Computed values

crystal	symmetry	case	method	remark	result
hafnon (hafnium(IV) silicate)	-	aluminum–fluorine defect pair (Al(Si)–F(O)), lowest formation energy configuration for each q	DD-r2SCAN	not checked against measurements	relaxation volume in charge state 0 4.1 Å3; slope of the defect formation energy versus biaxial strain in the (001) plane (tensile positive) for charge state 0 -32 meV/%; strain sensitivity of the defect formation energy under [100] uniaxial tensile stress, signed minimum over orientations (q = 0) -43 meV/%; strain derivative of the defect formation energy for uniaxial stress along [100] (tensile strain positive), charge state 0, maximum over defect orientations 13 meV/%
4H-carborundum	-	defect pair of vanadium incorporated on the silicon sublattice and a carbon monovacancy, lowest formation energy configuration for each q	HSE06	the spin is unsure; not checked against measurements	relaxation volume in charge state 0 -0.8 Å3; slope of the defect formation energy versus biaxial strain in the (001) plane (tensile positive) for charge state 0 -79 meV/%; strain sensitivity of the defect formation energy under [100] uniaxial tensile stress, signed minimum over orientations (q = 0) -65 meV/%; strain derivative of the defect formation energy for uniaxial stress along [100] (tensile strain positive), charge state 0, maximum over defect orientations 37 meV/%
monoclinic HfO2	P21/c	Sn on Hf's site next to interstitial N, in its lowest form at each charge	HSE06	not checked against measurements	relaxation volume in charge state 0 2.5 Å3
w-aluminium nitride	-	magnesium–zirconium defect pair (Mg(Al)–Zr(Al)), lowest formation energy configuration for each q	HSE06	not checked against measurements	Ω_rel for q = +1 with E_F at the valence-band maximum 13.5 Å3; defect relaxation volume in charge state +1 at E_F = E_CBM 20.5 Å3; formation energy shift per percent of tensile biaxial (001) strain, q = +1, at E_F = E_V -286 meV/%; strain derivative of the defect formation energy for uniaxial stress along [100] (tensile strain positive), charge state +1, E_F at the VBM, minimum over defect orientations -103 meV/%; max ∂E_form/∂ε for [100] uniaxial stress, tension positive, maximum taken over orientations, charge state q = +1, ε_F = VBM -101 meV/%
trimolybdenum silicide (Mo3Si)	Pm-3n	C(i) diffusion, at the highest-energy saddle point for 3D diffusion, C coordinated by 4 Mo and 1 Si	r2SCAN	rough, from a coarse k-mesh	trace of the relaxation volume tensor 9.8 Å3
α-aluminum(III) oxide	-	carbon in an interstitial position, lowest formation energy configuration for each q	HSE06	not checked against measurements	relaxation volume in charge state 0 11.8 Å3; slope of the defect formation energy versus biaxial strain in the (001) plane (tensile positive) for charge state 0 -350 meV/%; strain sensitivity of the defect formation energy under [100] uniaxial tensile stress, signed minimum over orientations (q = 0) -168 meV/%; strain derivative of the defect formation energy for uniaxial stress along [100] (tensile strain positive), charge state 0, maximum over defect orientations -43 meV/%
3C-gallium monophosphide	-	vanadium incorporated on the gallium sublattice, lowest formation energy configuration for each q	DD-r2SCAN	not checked against measurements	Ω_rel for q = -1 with E_F at the valence-band maximum 3.9 Å3; defect relaxation volume in charge state -1 at E_F = E_CBM 6.7 Å3; formation energy shift per percent of tensile biaxial (001) strain, q = -1, at E_F = E_V -25 meV/%; strain derivative of the defect formation energy for uniaxial stress along [110] (tensile strain positive), charge state -1, E_F at the VBM, minimum over defect orientations -25 meV/%; max ∂E_form/∂ε for [110] uniaxial stress, tension positive, maximum taken over orientations, charge state q = -1, ε_F = VBM 1 meV/%
hafnium zirconate (HfZrO4)	Pc	lanthanum–yttrium defect pair (La(Hf)–Y(Zr)), ordered phase of the alloy, minimum-energy defect configuration at each q	r2SCAN	not checked against measurements	relaxation volume in charge state 0 21.0 Å3; slope of the defect formation energy versus biaxial strain in the (001) plane (tensile positive) for charge state 0 -301 meV/%; slope of defect formation energy vs. axial tensile strain, uniaxial stress in the [100] direction, q = 0 -97 meV/%
baddeleyite (zirconium(IV) oxide)	-	germanium–titanium defect pair (Ge(Zr)–Ti(Zr)), lowest formation energy configuration for each q	HSE06	the pair may not be bound; not checked against measurements	Ω_rel for q = -3 with E_F at the valence-band maximum 8.0 Å3; defect relaxation volume in charge state -3 at E_F = E_CBM 9.7 Å3
wurtzite gallium mononitride	-	manganese–sulfur defect pair (Mn(Ga)–S(N)), lowest formation energy configuration for each q	HSE06	not checked against measurements	Ω_rel for q = +1 with E_F at the valence-band maximum 13.5 Å3; defect relaxation volume in charge state +1 at E_F = E_CBM 19.6 Å3; formation energy shift per percent of tensile biaxial (001) strain, q = +1, at E_F = E_V -285 meV/%; strain derivative of the defect formation energy for uniaxial stress along [100] (tensile strain positive), charge state +1, E_F at the VBM, minimum over defect orientations -146 meV/%; max ∂E_form/∂ε for [100] uniaxial stress, tension positive, maximum taken over orientations, charge state q = +1, ε_F = VBM -72 meV/%
diamond cubic Si	Fd-3m	S on Si's site next to S on Si's site, in its lowest form at each charge	HSE06	-	relaxation volume in charge state 0 -2.2 Å3; slope of the defect formation energy versus biaxial strain in the (001) plane (tensile positive) for charge state 0 17 meV/%; strain sensitivity of the defect formation energy under [110] uniaxial tensile stress, signed minimum over orientations (q = 0) -19 meV/%; strain derivative of the defect formation energy for uniaxial stress along [110] (tensile strain positive), charge state 0, maximum over defect orientations 34 meV/%
ZB indium monophosphide	-	chromium incorporated on the indium sublattice, lowest formation energy configuration for each q	HSE06	-	Ω_rel for q = -1 with E_F at the valence-band maximum -7.5 Å3; defect relaxation volume in charge state -1 at E_F = E_CBM -21.7 Å3; minimum dE_f/dε over defect orientations for biaxial tensile strain in the (001) plane, q = -1, E_F at the VBM -26 meV/%; max. slope of formation energy vs. (001) biaxial tensile strain across orientational variants of the defect, q = -1, E_F = VBM 58 meV/%; strain derivative of the defect formation energy for uniaxial stress along [110] (tensile strain positive), charge state -1, E_F at the VBM, minimum over defect orientations -13 meV/%; max ∂E_form/∂ε for [110] uniaxial stress, tension positive, maximum taken over orientations, charge state q = -1, ε_F = VBM 29 meV/%
α-quartz silicon(IV) oxide	-	gallium–gallium defect pair (Ga(Si)–Ga(Si)), lowest formation energy configuration for each q	r2SCAN	not checked against measurements	relaxation volume in charge state 0 20.2 Å3; slope of the defect formation energy versus biaxial strain in the (001) plane (tensile positive) for charge state 0 -131 meV/%; strain sensitivity of the defect formation energy under [100] uniaxial tensile stress, signed minimum over orientations (q = 0) -77 meV/%; strain derivative of the defect formation energy for uniaxial stress along [100] (tensile strain positive), charge state 0, maximum over defect orientations -11 meV/%
molybdenum monophosphide (MoP)	P-6m2	B(i) diffusion, B at the maximum of the energy profile for [001] diffusion, with 3 Mo and 3 P as neighbors	r2SCAN	rough, from a coarse k-mesh	trace of the relaxation volume tensor 7.3 Å3
zinc-blende gallium monoarsenide	-	carbon–silicon defect pair (C(As)–Si(Ga)), lowest formation energy configuration for each q	r2SCAN	-	relaxation volume in charge state 0 -32.3 Å3; slope of the defect formation energy versus biaxial strain in the (001) plane (tensile positive) for charge state 0 167 meV/%; strain sensitivity of the defect formation energy under [110] uniaxial tensile stress, signed minimum over orientations (q = 0) 77 meV/%; strain derivative of the defect formation energy for uniaxial stress along [110] (tensile strain positive), charge state 0, maximum over defect orientations 87 meV/%
CuAu-I ordered InGaAs2	-	beryllium–vacancy defect pair (Be(Ga)–V(As)), ordered phase of the alloy, minimum-energy defect configuration at each q	HSE06	not checked against measurements	relaxation volume in charge state 0 -21.7 Å3; slope of the defect formation energy versus biaxial strain in the (001) plane (tensile positive) for charge state 0 126 meV/%; min ∂E_form/∂ε for uniaxial stress along tetragonal [100], tension positive, minimum taken over orientations, charge state q = 0 -18 meV/%; maximum strain derivative of the defect formation energy over orientations, uniaxial tension along [100] of the tetragonal cell, charge state 0 141 meV/%
cubic diamond (carbon)	-	aluminum–germanium defect pair (Al(C)–Ge(C)), lowest formation energy configuration for each q	HSE06	the pair may not be bound	Ω_rel for q = -1 with E_F at the valence-band maximum 20.7 Å3; defect relaxation volume in charge state -1 at E_F = E_CBM 19.9 Å3; formation energy shift per percent of tensile biaxial (001) strain, q = -1, at E_F = E_V -1070 meV/%; strain derivative of the defect formation energy for uniaxial stress along [110] (tensile strain positive), charge state -1, E_F at the VBM, minimum over defect orientations -570 meV/%; max ∂E_form/∂ε for [110] uniaxial stress, tension positive, maximum taken over orientations, charge state q = -1, ε_F = VBM -489 meV/%
germanium-I	-	bismuth–sulfur defect pair (Bi(Ge)–S(Ge)), lowest formation energy configuration for each q	DD-r2SCAN	-	Ω_rel for q = +1 with E_F at the valence-band maximum 15.9 Å3; defect relaxation volume in charge state +1 at E_F = E_CBM 23.7 Å3; formation energy shift per percent of tensile biaxial (001) strain, q = +1, at E_F = E_V -96 meV/%; strain derivative of the defect formation energy for uniaxial stress along [110] (tensile strain positive), charge state +1, E_F at the VBM, minimum over defect orientations -84 meV/%; max ∂E_form/∂ε for [110] uniaxial stress, tension positive, maximum taken over orientations, charge state q = +1, ε_F = VBM -10 meV/%
zircon-type ZrSiO4	-	phosphorus–vacancy defect pair (P(Si)–V(O)), lowest formation energy configuration for each q	HSE06	the spin is unsure; not checked against measurements	Ω_rel for q = -1 with E_F at the valence-band maximum -1.0 Å3; defect relaxation volume in charge state -1 at E_F = E_CBM -5.4 Å3; formation energy shift per percent of tensile biaxial (001) strain, q = -1, at E_F = E_V 54 meV/%; strain derivative of the defect formation energy for uniaxial stress along [100] (tensile strain positive), charge state -1, E_F at the VBM, minimum over defect orientations 16 meV/%; max ∂E_form/∂ε for [100] uniaxial stress, tension positive, maximum taken over orientations, charge state q = -1, ε_F = VBM 36 meV/%
cubic aluminium arsenide	-	silicon–tellurium defect pair (Si(Al)–Te(As)), lowest formation energy configuration for each q	DD-r2SCAN	the pair may not be bound; not checked against measurements	Ω_rel for q = +2 with E_F at the valence-band maximum 8.4 Å3; defect relaxation volume in charge state +2 at E_F = E_CBM 2.6 Å3; formation energy shift per percent of tensile biaxial (001) strain, q = +2, at E_F = E_V -43 meV/%; strain derivative of the defect formation energy for uniaxial stress along [110] (tensile strain positive), charge state +2, E_F at the VBM, minimum over defect orientations -24 meV/%; max ∂E_form/∂ε for [110] uniaxial stress, tension positive, maximum taken over orientations, charge state q = +2, ε_F = VBM -18 meV/%
rutile germanium(IV) oxide	-	aluminum–fluorine defect pair (Al(Ge)–F(O)), lowest formation energy configuration for each q	r2SCAN	not checked against measurements	relaxation volume in charge state 0 0.6 Å3; slope of the defect formation energy versus biaxial strain in the (001) plane (tensile positive) for charge state 0 -27 meV/%; slope of defect formation energy vs. axial tensile strain, uniaxial stress in the [100] direction, q = 0 -7 meV/%
cubic boron monoarsenide	-	titanium incorporated on the boron sublattice, lowest formation energy configuration for each q	DD-r2SCAN	not checked against measurements	relaxation volume in charge state 0 20.9 Å3; lower bound over defect orientations of the formation energy change per unit tensile biaxial strain in the (001) plane, defect charge 0 -311 meV/%; maximum dE_f/dε over defect orientations for biaxial tensile strain in the (001) plane, charge state 0 -253 meV/%; strain sensitivity of the defect formation energy under [110] uniaxial tensile stress, signed minimum over orientations (q = 0) -153 meV/%; strain derivative of the defect formation energy for uniaxial stress along [110] (tensile strain positive), charge state 0, maximum over defect orientations -124 meV/%
cubic zinc monoselenide	-	titanium incorporated on the zinc sublattice, lowest formation energy configuration for each q	HSE06	not checked against measurements	Ω_rel for q = +2 with E_F at the valence-band maximum 14.3 Å3; defect relaxation volume in charge state +2 at E_F = E_CBM 37.5 Å3; formation energy shift per percent of tensile biaxial (001) strain, q = +2, at E_F = E_V -47 meV/%; formation energy change per unit tensile strain under [110] uniaxial stress, q = +2, E_F at the valence band maximum -24 meV/%
β-trisilicon tetranitride	-	germanium–oxygen defect pair (Ge(Si)–O(N)), lowest formation energy configuration for each q	DD-r2SCAN	not checked against measurements	Ω_rel for q = -1 with E_F at the valence-band maximum 4.0 Å3; defect relaxation volume in charge state -1 at E_F = E_CBM 1.7 Å3; formation energy shift per percent of tensile biaxial (001) strain, q = -1, at E_F = E_V -186 meV/%; strain derivative of the defect formation energy for uniaxial stress along [100] (tensile strain positive), charge state -1, E_F at the VBM, minimum over defect orientations -137 meV/%; max ∂E_form/∂ε for [100] uniaxial stress, tension positive, maximum taken over orientations, charge state q = -1, ε_F = VBM 45 meV/%